DFT results

diamond cubic Si (Fd-3m), Zn on Si's site, charge 0, spin 1, about C3v symmetry, nucleus: Si with 4 Si at 2.34 to 2.36 Å, 3.81 Å from the atom with the most spin, mean of 3 alike by r²SCAN on HSE06 geometries (remark: the ground state is unsure; sensitive to the k-mesh; the isotropic part lacks core polarization) → isotropic ²⁹Si hyperfine coupling a -3.34 MHz, axial ²⁹Si hyperfine coupling b (A∥ = a + 2b) -1.27 MHz
4H-SiC (No. 186), pair made of a carbon vacancy and a silicon-on-carbon antisite defect, 4H polytype, charge -1, spin 1/2, on the quasi-cubic site of C and the quasi-cubic site of C, about C1 symmetry, nucleus: Si with 3 C at 1.90 to 1.96 Å, 2.89 Å from the atom with the most spin by PBEsol on HSE06 geometries (remark: the isotropic part lacks core polarization) → isotropic ²⁹Si hyperfine coupling a -240 MHz, axial ²⁹Si hyperfine coupling b (A∥ = a + 2b) -16.6 MHz
beta-Si<sub>3</sub>N<sub>4</sub>, substitutional platinum impurity at the silicon site, charge -3, spin 1/2, about C1 symmetry, nucleus: Si with 4 N at 1.70 to 1.76 Å, 2.84 Å from the atom with the most spin by HSE (remark: the isotropic part lacks core polarization) → isotropic ²⁹Si hyperfine coupling a 5.72 MHz, axial ²⁹Si hyperfine coupling b (A∥ = a + 2b) -0.55 MHz
zinc-blende SiGe (No. 216), silicon vacancy, an ordered alloy, charge -3, spin 1/2, about C2v symmetry, nucleus: Si with 4 Ge at 2.40 to 2.44 Å, 4.47 Å from the atom with the most spin, mean of 4 alike by HSE (remark: rough, as it's sensitive to the k-mesh; the isotropic part lacks core polarization) → isotropic ²⁹Si hyperfine coupling a -7.69 MHz, axial ²⁹Si hyperfine coupling b (A∥ = a + 2b) -1.57 MHz
quartz (SiO<sub>2</sub>) (No. 154), pair made of a substitutional germanium impurity at the silicon site and a substitutional boron impurity at the silicon site, charge +1, spin 1, about C1 symmetry, nucleus: Si with 4 O at 1.59 to 1.69 Å, 1.69 Å from the atom with the most spin by PBEsol on HSE06 geometries (remark: HSE06, which gave the structure, may spread the hole too far; the isotropic part lacks core polarization) → isotropic ²⁹Si hyperfine coupling a 8.65 MHz, axial ²⁹Si hyperfine coupling b (A∥ = a + 2b) -0.30 MHz
Si<sub>2</sub>N<sub>2</sub>O (No. 36), nitrogen vacancy, charge 0, spin 1/2, about C1 symmetry, nucleus: Si with 1 O at 1.62 Å and 2 N at 1.72 to 1.74 Å, with the most spin by r²SCAN on HSE06 geometries (remark: a lower, rearranged state exists; the state is in doubt; the isotropic part lacks core polarization) → isotropic ²⁹Si hyperfine coupling a -694 MHz, axial ²⁹Si hyperfine coupling b (A∥ = a + 2b) -44.1 MHz